Computed values

We ran r2SCAN on MnFe5B3 (C2/m) and found that its E_form is -0.20 eV atom⁻¹.
When SiAs2Se5 (P-1) is calculated with r2SCAN+rVV10, the D_calc is 4.39 g/cc, the energy above the lowest-energy combination of other phases is 12 meV atom⁻¹ and the cohesive energy is 3.32 eV atom⁻¹.
We ran r2SCAN on Ru3Au5 (C2/m) and found that its E_form is 0.04 eV atom⁻¹.
We ran r2SCAN+rVV10 on AuIn2Bi (P-3m1) and found that its E_form is -0.18 eV atom⁻¹.
We ran r2SCAN on Mg2Rh5ZnB2 (P4/mbm) and found that its computed energy gap is 0.00 eV.
We ran r2SCAN+rVV10 on Nb6InBi (Pm-3) and found that its largest atomic magnetic moment is 0.07 μ_B, its magnetization is 0.06 T and its absolute value of the spin polarization at E_F is 11 %.
We ran r2SCANh on MnFeO3 (Cc) and found that its volume is 10.0 Å³/atom.
We ran r2SCAN on Nb3N5 (C2/m) (non-spin-polarized) and found that its E_form is -1.00 eV atom⁻¹.
When MgFeV4O12 (P2/m) is calculated with r2SCAN+U, the shear elastic modulus is 40 GPa and the modulus of elasticity is 97 GPa.
When MnTcO3 (C2/c) is calculated with r2SCAN+U, the volume is 11.5 Å³/atom.
We ran PBEsol on a TiW2Co(110) slab (Fm-3m) and found that its workfunction is 4.66 eV.
When Sc3HfIrPt3BiSb3 (R3m) is calculated with r2SCAN, the D_calc is 10.67 g/cc, the energy above the lowest-energy combination of other phases is 23 meV atom⁻¹ and the cohesive energy is 5.53 eV atom⁻¹.
When NdScTe3 (Cmcm) (non-spin-polarized) is calculated with r2SCAN+rVV10, the E_form is -1.60 eV atom⁻¹.
We ran r2SCAN+rVV10 on tetragonal BaC2 (I4/mmm) and found that its magnetic moment is 0.00 μB/atom.
We ran r2SCAN+rVV10 on CdSn2 (R-3m) and found that its volume is 38.8 Å³/atom.
We ran r2SCAN on Mg2ScN2H (P-3m1) and found that its compression modulus is 104 GPa.